Calculated properties

We ran LAK ΔSCF on r2SCAN geometries on a Ga atom (with a share of the trapped electrons; neighbours O at 1.87, 1.88 and 1.93 Å; nearest metal In at 2.66 Å; 2.78 Å from the defect) at interstitial H (charge -1; as a hydroxyl; nearest metals Zn at 2.4 Å, Zn at 2.4 Å, Zn at 2.5 Å, In at 2.7 Å and Ga at 2.8 Å) in a-InGaZnO4 (remark: not checked against measurements; a learned potential made the glass; metals trap two of the electrons, and in HSE06 such forms are almost never as stable as charge +1; includes a lasting rearrangement of the glass; without the cell's charged background, about 0.2 eV higher per unit of positive charge) and found that its Ga 2p BE shift vs. mean Ga BE of the defect-free film is -0.25 eV.